amorphous Si3N4 with 4.3 NH2 and 4.3 NH per nm², reaction N-H* + MoCl5 → N-MoCl4* + HCl at a full inhibitor layer of CF3COOH (bound by CF3COOH + NH2* → C2O2F3* + NH3; 3.4 per nm²), 1.16 nm² cell | r²SCAN+rVV10 (remark: one patch of a glass that a learned potential made; the slab has a lower form) | Bader charge of the reacting N atom at the transition state: -1.95 e | Bader charge of the reacting H atom at the transition state: 0.40 e | Bader charge of the reacting Mo atom at the transition state: 2.10 e | Bader charge of the reacting Cl atom at the transition state: -0.44 e